Calculated properties

| Formula | Space group | Case | Functional | Remark | Formation energy [eV/atom] | lab value |
|---|---|---|---|---|---|---|
| In₄Ga₃P₆As | No. 8 | - | PBE | doubtful: it includes the strain energy of another functional's geometry | -0.29 | - |
| rock-salt NaF | No. 225 | - | rSCAN | doubtful: it includes the strain energy of another functional's geometry | -2.98 | formation enthalpy = -576.6 kJ/mol (villiaumite) |
| intermetallic AuAg₃ | No. 59 | - | PET-OMat-S (machine-learned potential) | - | -0.04 | - |
| Hg₄S₂SeTe | No. 8 | - | MACE-MPA-0 (machine-learned potential) | - | -0.15 | - |
| Ta₃Co₃Ge₂Si | No. 189 | - | revPBE | doubtful: it includes the strain energy of another functional's geometry | -0.36 | - |
| InAl2P2As | P3m1 | - | PBEsol | - | -0.40 | - |
| antifluorite Li2Se | Fm-3m | - | SCAN | - | -1.42 | formation enthalpy = -419.2 kJ/mol (298.15 K) |
| Ge₂SSe | No. 31 | - | WC | doubtful: it includes the strain energy of another functional's geometry | -0.27 | - |
| FeB-type ZrSi | - | - | PBEsol | doubtful: it includes the strain energy of another functional's geometry | -1.02 | formation enthalpy = -37 kcal/mol, or -0.802 eV/atom (FeB type, 298 K) |
| ScTaO4 | I41md | - | RPBE | doubtful: it includes the strain energy of another functional's geometry | -2.99 | - |
| SnGeSTe | R3m | - | r2SCAN | - | -0.20 | - |
| Ti₅NiBPb₂ | No. 38 | - | PBEsol | - | -0.23 | - |
| intermetallic AlNi₅ | No. 12 | - | PBE | - | -0.27 | - |
| gallium aluminum arsenide GaAl₅As₆ | No. 12 | - | r2SCAN | doubtful: it includes the strain energy of another functional's geometry | -0.25 | - |
| BiSb3Te6 | Pm | sheet, 1 layer | PBE+D3 | doubtful: it includes the strain energy of another functional's geometry | -0.08 | - |
| YAl3P4 | Cm | - | vdW-DF-C09 | - | -0.62 | - |
| magnesium zinc oxide Mg₂Zn₃O₅ | No. 44 | - | PBE | - | -1.95 | - |
| InZrCN | No. 123 | - | LDA | doubtful: it includes the strain energy of another functional's geometry | -0.27 | - |
| Pt2Pd4GeSi2 | Amm2 | - | PBEsol | doubtful: it includes the strain energy of another functional's geometry | -0.61 | - |
| Al₃InBP₅ | No. 8 | - | SevenNet-0 (machine-learned potential) | - | -0.38 | - |
| Mo₂SiGe | No. 4 | - | PET-OMat-S (machine-learned potential) | - | -0.23 | - |
| InGa2AlO6 | Cm | - | r2SCAN | - | -2.29 | - |
| Sn₂GeSi | No. 160 | - | RPBE | doubtful: it includes the strain energy of another functional's geometry | 0.12 | - |
| GeSiO₄ | No. 113 | - | PBEsol | - | -2.29 | - |
| intermetallic Ag₃HgLi₁₂ | No. 221 | - | SevenNet-l3i5 (machine-learned potential) | - | -0.19 | - |
| magnesium cadmium zinc oxide MgCdZn₆O₈ | No. 8 | - | PBE | doubtful: it includes the strain energy of another functional's geometry | -1.51 | - |
| Ge₂Sn | No. 164 | - | r2SCAN | doubtful: it includes the strain energy of another functional's geometry | 0.05 | - |
| ZrSn2PtSe8 | P2/m | - | PBE+D3(BJ) | - | -0.55 | - |
| SnSi₂CGe₂ | No. 119 | - | WC | doubtful: it includes the strain energy of another functional's geometry | 0.41 | - |
| In₂Ga₂AsN₃ | No. 42 | - | SevenNet-0 (machine-learned potential) | - | 0.00 | - |
| α-cristobalite SiO₂ | No. 92 | - | PW91 | doubtful: it includes the strain energy of another functional's geometry | -2.88 | formation enthalpy = -909 kJ/mol (α-cristobalite, 298 K) |
| intermetallic NiCu₂ | No. 71 | - | PBE | doubtful: it includes the strain energy of another functional's geometry | 0.03 | - |